DFT results

Calculations on InAu6 (space group R-3) with r²SCAN yield an ε_2^inter(3 eV) of 7.7 and an ε_2^inter(5 eV) of 5.1. With r²SCAN, we obtain for WSb2S (space group C2/m) an ε_2^inter(3 eV) of 15 and an ε_2^inter(5 eV) of 11. Calculations on PtFe2CrN (space group P4/mmm) with r²SCAN yield an ε_2^inter(0.5 eV) of 85, an ε_2^inter(0.75 eV) of 44, an ε_2^inter(1 eV) of 37, an ε_2^inter(1.25 eV) of 34, an ε_2^inter(1.5 eV) of 31 and an ε_2^inter(2 eV) of 20. With r²SCAN, we obtain for Pt12TiMg3 (space group P4/mmm) an ε_2^inter(0.5 eV) of 53, an ε_2^inter(0.75 eV) of 53, an ε_2^inter(1 eV) of 40, an ε_2^inter(1.25 eV) of 36, an ε_2^inter(1.5 eV) of 34 and an ε_2^inter(2 eV) of 35. Calculations on In3Zn3La2 (space group Pmmm) with r²SCAN yield an ε_2^inter(3 eV) of 6.4 and an ε_2^inter(5 eV) of 7.6. With r²SCAN, we obtain for GaPt3Sc4 (space group R-3m) an ε_2^inter(0.5 eV) of 91, an ε_2^inter(0.75 eV) of 44, an ε_2^inter(1 eV) of 28, an ε_2^inter(1.25 eV) of 16, an ε_2^inter(1.5 eV) of 11 and an ε_2^inter(2 eV) of 7.3. With r²SCAN, we obtain for ZnAu2Pd (space group P4/mmm) an ε_2^inter(3 eV) of 13 and an ε_2^inter(5 eV) of 5.2. Calculations on La4NTeSe2 (space group Cmcm) with r²SCAN+rVV10 yield an ε_2^inter(0.5 eV) of 39, an ε_2^inter(0.75 eV) of 26, an ε_2^inter(1 eV) of 20, an ε_2^inter(1.25 eV) of 8.4, an ε_2^inter(1.5 eV) of 5.7 and an ε_2^inter(2 eV) of 3.8. Calculations on Ag3Pd4Sc (space group I4/mmm) with r²SCAN yield an ε_2^inter(0.5 eV) of 49, an ε_2^inter(0.75 eV) of 69, an ε_2^inter(1 eV) of 32, an ε_2^inter(1.25 eV) of 22, an ε_2^inter(1.5 eV) of 24 and an ε_2^inter(2 eV) of 23. With r²SCAN, we obtain for Ir3Mg (space group Cmmm) an ε_2^inter(0.5 eV) of 79, an ε_2^inter(0.75 eV) of 76, an ε_2^inter(1 eV) of 63, an ε_2^inter(1.25 eV) of 44, an ε_2^inter(1.5 eV) of 39 and an ε_2^inter(2 eV) of 23. Calculations on Ba4CaAl5Sn (space group P-6m2) with r²SCAN yield an ε_2^inter(3 eV) of 14 and an ε_2^inter(5 eV) of 4.5. Calculations on La4BiTe3 (space group Cmmm) with r²SCAN+rVV10 yield an ε_2^inter(3 eV) of 6.1 and an ε_2^inter(5 eV) of 9.8. With r²SCAN, we obtain for Pd5In2Sb (space group I4/mmm) an ε_2^inter(3 eV) of 9.0 and an ε_2^inter(5 eV) of 7.2. Calculations on Nb3Ge (space group I-4) with r²SCAN yield an ε_2^inter(3 eV) of 18 and an ε_2^inter(5 eV) of 11. With r²SCAN, we obtain for BiZr4AsP2 (space group P-6m2) an ε_2^inter(3 eV) of 15 and an ε_2^inter(5 eV) of 9.0. Calculations on Ag8Mg2Sc (space group C2/m) with r²SCAN yield an ε_2^inter(3 eV) of 7.1 and an ε_2^inter(5 eV) of 4.2. Calculations on MnNi2Rh (space group I-4m2) with r²SCAN yield an ε_2^inter(3 eV) of 17 and an ε_2^inter(5 eV) of 5.8. With r²SCAN, we obtain for In2Ag8Mg (space group C2/m) an ε_2^inter(0.5 eV) of 85, an ε_2^inter(0.75 eV) of 45, an ε_2^inter(1 eV) of 27, an ε_2^inter(1.25 eV) of 17, an ε_2^inter(1.5 eV) of 13 and an ε_2^inter(2 eV) of 12. With r²SCAN+rVV10, we obtain for La3SbPO (space group P21/m) an ε_2^inter(3 eV) of 6.8 and an ε_2^inter(5 eV) of 6.3. With r²SCAN, we obtain for AlMg4Y5 (space group P4/mmm) an ε_2^inter(3 eV) of 11 and an ε_2^inter(5 eV) of 5.5. With r²SCAN, we obtain for Sn3InPt4Sr2 (space group P-4m2) an ε_2^inter(3 eV) of 6.1 and an ε_2^inter(5 eV) of 6.0. Calculations on MoWV2C3 (space group Cm) with r²SCAN yield an ε_2^inter(3 eV) of 17 and an ε_2^inter(5 eV) of 12. Calculations on Sr2Ni2Au (space group Immm) with r²SCAN yield an ε_2^inter(0.5 eV) of 56, an ε_2^inter(0.75 eV) of 34, an ε_2^inter(1 eV) of 23, an ε_2^inter(1.25 eV) of 23, an ε_2^inter(1.5 eV) of 16 and an ε_2^inter(2 eV) of 15. With r²SCAN, we obtain for Zn4Th (space group I4/mmm) an ε_2^inter(3 eV) of 8.6 and an ε_2^inter(5 eV) of 13. With r²SCAN, we obtain for Y5CaN6 (space group C2/m) an ε_2^inter(3 eV) of 3.8 and an ε_2^inter(5 eV) of 3.1. Calculations on SnPdNb (space group P63/mmc) with r²SCAN yield an ε_2^inter(0.5 eV) of 65, an ε_2^inter(0.75 eV) of 51, an ε_2^inter(1 eV) of 36, an ε_2^inter(1.25 eV) of 27, an ε_2^inter(1.5 eV) of 21 and an ε_2^inter(2 eV) of 15. Calculations on CuNb2C MAX phase with r²SCAN yield an ε_2^inter(3 eV) of 19 and an ε_2^inter(5 eV) of 8.9. Calculations on Ga11InAg (space group C2/m) with r²SCAN yield an ε_2^inter(0.5 eV) of 242, an ε_2^inter(0.75 eV) of 145, an ε_2^inter(1 eV) of 103, an ε_2^inter(1.25 eV) of 72, an ε_2^inter(1.5 eV) of 50 and an ε_2^inter(2 eV) of 26. Calculations on Zr4RhPd3 (space group Pm) with r²SCAN yield an ε_2^inter(3 eV) of 14 and an ε_2^inter(5 eV) of 11. Calculations on Gd2Co17 (space group R-3m) with r²SCAN yield an ε_2^inter(0.5 eV) of 122, an ε_2^inter(0.75 eV) of 68, an ε_2^inter(1 eV) of 46, an ε_2^inter(1.25 eV) of 34, an ε_2^inter(1.5 eV) of 26 and an ε_2^inter(2 eV) of 21. With r²SCAN, we obtain for IrSi4P4 (space group P1) an ε_2^inter(3 eV) of 10 and an ε_2^inter(5 eV) of 19. Calculations on BaCaN (space group R3m) with r²SCAN+rVV10 yield an ε_2^inter(0.5 eV) of 0.04, an ε_2^inter(0.75 eV) of 1.2, an ε_2^inter(1 eV) of 2.5, an ε_2^inter(1.25 eV) of 2.5, an ε_2^inter(1.5 eV) of 1.7 and an ε_2^inter(2 eV) of 2.5.